DFT results

Crystal; Space group; Case; Theory; Remark; Result
monoclinic HfO₂; #14; O-site vacancy complexed with a Mg atom occupying a Hf lattice site, on the O site with 3 Hf neighbours at a mean 2.08 Å, net spin 0 μB at charge 0 and 1 μB at charge -1, in a metastable form at charge 0; HISS; such values missed their lab check; "vertical emission energy for radiative electron capture at charge state 0 0.29 eV; E_opt (vertical), electron photoionization to the conduction band from charge -1 2.84 eV"
self-trapped holes (a peroxide at charge +2) in amorphous Ga-Zn oxide (Ga:Zn = 1:5); -; on atoms within a few Å of an O site at the top of the valence band, originally bonded to Ga at 1.89 Å, Zn at 2.02 Å, Zn at 2.08 Å, Zn at 2.16 Å, Fermi level at the conduction band minimum, against the perfect film; HISS; "a learned potential made the glass; not checked against measurements, and a related check on crystals missed; a single hole may be bound too weakly; one site in one model; includes a lasting rearrangement of the glass; a lower form of another sort isn't counted"; energy required to form the defect in charge state +1 2.79 eV
zincblende ZnSe; #216; I atom occupying a Se lattice site; DD-RSH-CAM; "a further charge may be stable; this method missed its lab check"; "q_max (stable charge states) 1 e; lowest stable charge state 0.00 e"
gaseous IrCp(vtms); -; name: (cyclopentadienyl)(vinyltrimethylsilane)iridium; ωB97M-V//ωB97X-D3(BJ); -; "carbon 2p content of the orbital vacated by vertical electron removal 53 %; iridium 5d content of the orbital vacated by vertical electron removal 39 %; root-mean-square radius of the orbital emptied on vertical ionisation 2.1 Å"